monoclinic hafnium oxide (P21/c, #14), Al_Hf-Cu_i, charge +3, spin 1/2, about C1 symmetry, nucleus: O with 1 Al at 2.03 Å, 3 Hf at 2.22 to 2.70 Å and 1 Cu at 2.36 Å, 2.47 Å from the atom with the most spin
functional: r²SCAN on HSE06 geometries
remark: in a test radical the isotropic part was over 25% off the all-electron value
¹⁷O isotropic hyperfine coupling constant: -22.5 MHz
¹⁷O anisotropic hfi parameter (A∥ − a)/2: -19.0 MHz